crystal  space group  system  functional  result
AlMoSi(0001)  P3₂12  4.4 Å thick  DFT-PBEsol  mean nearest-neighbour distance 2.524 Å; film thickness (nucleus to nucleus) 2.594 Å; shortest interatomic distance 2.434 Å
copper(I) antimonide  -  (100) slab, approximately 9 Å thick, with Ag on the outermost Cu sites  DFT-PBE  mean nearest-neighbour distance 2.693 Å; thickness between the outermost atoms 7.332 Å; distance from a substituted site to the nearest host atom in the film 2.754 Å
WIrO4  Cmmm  (010) surface, 6.7 Å film  DFT-PBEsol  mean nearest-neighbour distance 1.966 Å; film thickness (nucleus to nucleus) 6.014 Å; shortest interatomic distance 1.945 Å
MgAl2  Cmcm  (100) surface, 8.3 Å film  DFT-PBE  mean nearest-neighbour distance 2.874 Å; film thickness (nucleus to nucleus) 6.935 Å; shortest interatomic distance 2.833 Å
elemental rhodium(111)  Fm3̄m  4.4 Å thick  DFT-r2SCAN  mean nearest-neighbour distance 2.624 Å; film thickness (nucleus to nucleus) 2.115 Å; shortest interatomic distance 2.624 Å
MoWTe₄  Pm  free-standing 2D crystal, 1-layer  PBE+D3(BJ)  mean nearest-neighbour distance 2.740 Å; thickness between the outermost atoms 4.164 Å; a-axis lattice constant 3.436 Å; b-axis length 6.288 Å
In2TeS  -  sheet  DFT-PBE  mean nearest-neighbour distance 2.637 Å; thickness between the outermost atoms 5.816 Å; a-axis lattice constant 7.142 Å; mean separation ⟨d⟩ between tellurium and its 3 closest neighbors 2.856 Å; mean separation ⟨d⟩ between sulfur and its 3 closest neighbors 2.567 Å
Al₅Mo(101̄0)  P6₃22  4.3 Å thick  DFT-PBE  mean nearest-neighbour distance 2.648 Å; film thickness (nucleus to nucleus) 2.974 Å; shortest interatomic distance 2.615 Å
CoNi2Si6  P-3m1  (10-10) surface, 6.6 Å film  DFT-PBE  mean nearest-neighbour distance 2.301 Å; film thickness (nucleus to nucleus) 5.392 Å; shortest interatomic distance 2.247 Å
perovskite yttrium orthoscandate(100)  -  11.5 Å thick  DFT-PBE  mean nearest-neighbour distance 2.092 Å; film thickness (nucleus to nucleus) 10.22 Å; shortest interatomic distance 1.984 Å
Ni₂ScSi₂(100)  I4/mmm  5.7 Å thick  DFT-PBE  mean nearest-neighbour distance 2.355 Å; film thickness (nucleus to nucleus) 4.159 Å; shortest interatomic distance 2.209 Å
TiHfSi₄(001)  C2/m  6.4 Å thick  DFT-PBEsol  mean nearest-neighbour distance 2.471 Å; film thickness (nucleus to nucleus) 5.425 Å; shortest interatomic distance 2.352 Å